First-principles data

Formula  Space group  Functional  Remark  Result
SrWF5  C2/c  r2SCAN+U  -  Curie–Weiss θ -5.4 K
intermetallic Mg₃MnPd₁₂  P4/mmm, tetragonal  r²SCAN  -  magnetic moment at the Mn site 4.17 μB
terbium iron aluminum sulfide (Tb₃FeAlS₇)  P6₃, hexagonal  HSE  4f levels left out  computed Eg^dir 2.79 eV
cadmium hexacyanoruthenate(II) (Cd₂Ru(CN)₆)  P-31m, trigonal  r²SCAN  -  Pugh's ductility index (B/G) 3.04; longitudinal acoustic velocity 5.18 km s⁻¹; shear wave velocity 2.48 km s⁻¹; Debye-averaged speed of sound 2.79 km s⁻¹; Debye temperature (ΘD) 333 K; lower limit of lattice thermal conductivity 0.91 W/mK
copper oxide (Cu₈O₇)  Cm, monoclinic  r²SCAN  -  stiffness coefficient c44 5.8 GPa; stiffness coefficient c55 49.9 GPa; stiffness coefficient c66 7.7 GPa; stiffness coefficient c15 -39.6 GPa; stiffness coefficient c25 -16.8 GPa; stiffness coefficient c35 11.6 GPa
NiV(BO₃)₂  P-1, triclinic  r2SCAN+U  -  electron effective mass m* along a direction tilted 11° from the reciprocal axis b* 11 m₀; electron effective mass me* at 10° from c 16 m₀; me* at 21° from a 26 m₀
intermetallic BaPdAl  P2₁3, cubic  r²SCAN  -  stiffness coefficient c11 61.0 GPa; stiffness coefficient c12 41.4 GPa; stiffness coefficient c44 11.6 GPa
ScCo6P4  P-6m2  r²SCAN  -  Co–P nearest-neighbor distance 2.17 Å; Sc–P nearest-neighbor distance 2.70 Å